Computed values

[r2SCAN+rVV10] film of AlInP₂ (100) [zincblende (110)] on arsenic telluride (201): ideal work of separation (W_sep) = 0.29 J/m2, minimum interfacial distance = 2.47 Å, interface dipole (ID) = 0.49 eV
[r2SCAN+rVV10] P41212 Ti5Si4(101) on Fm-3m Li3Sb(110) (remark: this method failed a lab check: work of separation): ideal work of separation (W_sep) = 1.57 J/m2
[r2SCAN+rVV10] film of Sc₃InN (111) on 6H silicon carbide (0001)B (remark: this method failed a lab check: work of separation): ideal work of separation (W_sep) = 4.65 J/m2
[r2SCAN+rVV10] film of orthorhombic strontium zirconate (001) on rubidium oxide (110): ideal work of separation (W_sep) = 0.94 J/m2, minimum interfacial distance = 1.97 Å, interface dipole (ID) = 2.12 eV
[r2SCAN+rVV10] R3m InGaZnO4(11-20) on P42/ncm AuI(001): ideal work of separation (W_sep) = 0.31 J/m2, minimum interfacial distance = 3.00 Å, interface dipole (ID) = 0.28 eV
[r2SCAN+rVV10] barium (110) on a carbon (0001) (graphite structure) substrate (remark: this method failed its lab check): separation work = 0.96 J/m2, metal–substrate work of adhesion Wa (not exceeding 2σ_metal) = 0.80 J/m2, θc = 0 degrees
[r2SCAN+rVV10] Im-3m W(110) on P63mc CdS(10-10) (remark: this method failed a lab check: work of separation): ideal work of separation (W_sep) = 1.93 J/m2
[r2SCAN+rVV10] film of Cu₂MgSiS₄ (010) on silver gallium telluride (103): ideal work of separation (W_sep) = 0.26 J/m2, minimum interfacial distance = 2.55 Å, interface dipole (ID) = 0.00 eV
[r2SCAN+rVV10] film of cobalt aluminide (100) on zinc aluminum telluride (100) (remark: this method failed a lab check: work of separation): ideal work of separation (W_sep) = 2.71 J/m2
[r2SCAN+rVV10] film of indium tantalate (110) on yttrium oxide (110): ideal work of separation (W_sep) = 2.70 J/m2, minimum interfacial distance = 1.97 Å, interface dipole (ID) = 2.09 eV
[r2SCAN+rVV10] film of titanium disilicide (010) [Cmcm] on MgMoN₂ (0001) (remark: this method failed a lab check: work of separation): ideal work of separation (W_sep) = 1.97 J/m2
[r2SCAN+rVV10] iron (110) on a barium fluoride (111) (fluorite type) substrate (remark: this method failed a lab check: a work of adhesion's change between two substrates): separation work = 0.62 J/m2, metal–substrate work of adhesion Wa (not exceeding 2σ_metal) = 0.62 J/m2, θc = 141 degrees
[r2SCAN+rVV10] film of Bi₂GeTe₄ (0001) on BiCuS₂ (001): ideal work of separation (W_sep) = 0.30 J/m2, minimum interfacial distance = 3.44 Å, interface dipole (ID) = -0.14 eV
[r2SCAN+rVV10] palladium (001) on an alumina (0001) (corundum structure) substrate (remark: this method failed a lab check: a work of adhesion's change between two substrates): separation work = 1.40 J/m2, metal–substrate work of adhesion Wa (not exceeding 2σ_metal) = 1.40 J/m2, θc = 110 degrees; vs experiment: Pd on Al2O3: work of adhesion = 0.477 J/m² (polycrystal, liquid metal)
[r2SCAN+rVV10] film of trichromium silicide (100) on titanium monoboride (210): ideal work of separation (W_sep) = 5.23 J/m2, minimum interfacial distance = 2.05 Å, ΔΦ (film relative to the substrate) = -0.21 eV
[r2SCAN+rVV10] R-3c AlF3(11-20) on P21/c HfO2(10-1): ideal work of separation (W_sep) = 1.74 J/m2, minimum interfacial distance = 1.78 Å, interface dipole (ID) = 2.03 eV